Simulation summary

Task: estimate the MS-PBEl result for Mg3Sb2O8 (space group Cmce) (remark: doubtful).
Answer: hole effective mass mh* harmonically averaged over directions 2.469 m₀

Task: estimate the HSE06+D3 result for trigonal Sn4SiS4Se6 (space group P3m1, no. 156).
Answer: theoretical Eg (direct) 1.458 eV and hole effective mass mh* harmonically averaged over directions 0.520 m₀